Simulation summary

At the PET-OMat-S (machine-learned potential) level, an atomically thin sheet of Fe₃NiS₄ (remark: doubtful: the cell and its end members may not have kept one structure) shows a mixing energy relative to isostructural FeS and NiS sheets of -33.28 meV atom⁻¹.